Computed values

According to ωB97M(2)//PBE0-D3(BJ), the gas-phase reaction Si(OH)(OMe)3 → Si(OH)(OMe)2 + OMe (remark: not checked against measurements) has a bond dissociation enthalpy at 298 K of 519.3 kJ/mol.

According to r2SCAN+rVV10, O impurity at the coincidence-matched Ru(0001)/bilayer-graphene heterointerface (one solute atom per 0.82 nm², matched at 13:16 surface cells, rotated by 13.9°, graphene strained by -1% and -1%) (remark: the same calculation in r2SCAN missed its lab check; an idealized interface, with no sites tried inside the graphene) has a Rice-Wang change in the work of separation per solute atom (negative if embrittling) (solute on the graphene fracture surface) of 2.90 eV and a change in the work of separation per area (solute on the graphene fracture surface) of 0.57 J/m².